DFT results

Formula & Space group & System & Theory & Remark & Result \\
\hline
V_O with added H near the a-Al$_2$O$_3$/a-SiO$_2$ interface & - & 0.6 Å into the amorphous Al2O3 from interface 1 & TASK & one site in one model; includes a wider rearrangement of the stack; the same calculation in HSE06 missed its lab check & trap energy E$_T$ − E$_V$ for the +1/-1 transition, with respect to the a-Al$_2$O$_3$ valence band 4.42 eV \\
clean molybdenum (110) surface & - & reaction [C4H9S]* + InMe3 → Me* + [C4H9S]InMe2* (InMe3 = trimethylindium) at a full inhibitor layer of butanethiol (bound by BuSH → C4H9S* + ½ H2; 5.9 per nm²), less one molecule per cell,, 1.54 nm² cell, gas at 10 Pa & transition-state theory on rev-vdW-DF2//r²SCAN+rVV10 & not checked against measurements; from a constrained structure, not a true saddle; other bonds change too; the product can fall back, so it assumes a further step that takes 1 s; the separated products may be too high; with estimated vibrations & log10 of the net rate per site in s⁻¹ at 150 °C, ignoring competing reactions -7.0; log10 of the net rate per site in s⁻¹ at 250 °C, ignoring competing reactions -8.5; log10 of the net rate per site in s⁻¹ at 350 °C, ignoring competing reactions -9.5 \\
bare Si(100) slab with p(2×2) dimer buckling & - & Cl atom (bonded to Ga) of intact adsorbed GaCl3, coverage 0.85 per nm² & r²SCAN on r²SCAN+rVV10 geometries & partly dissociated, with a bond stretched by over 18%; at best metastable, as a reacted form is lower & initial-state Bader charge of Cl (no core hole) -0.53 e; final-state partial charge on Cl from Bader analysis, including the charge of the core hole 0.12 e; change in adsorbate Bader electron population from the ground state to the core-hole state (overestimates electron transfer) 0.45 \\
zirconium nitride & Fm-3m & unsupported (100) film with a thickness of 0.92 nm, made, 4 atomic layers & r2SCAN & this method missed its lab check on elements' work functions & work function 1.96 eV \\